crystal & case & functional & remark & ε11^S (static, ⊥ c) & static relative permittivity εr along c at constant strain \\
\hline
wurtzite AlN co-doped with 25% Mg and 25% Zr on the cation sublattice, with the dopants restricted to every other basal plane & σ = 0, Al24Mg12Zr12N48 supercell & HSE & - & 10.31 & 12.61 \\
wurtzite AlN with Ca on 25% of the cation sites and Sn on 25% of the cation sites & stress-free, one quasi-random Al24Ca12Sn12N48 cell & GGA-PBEsol & the gap is narrow, which makes responses unsure & 11.12 & 13.13 \\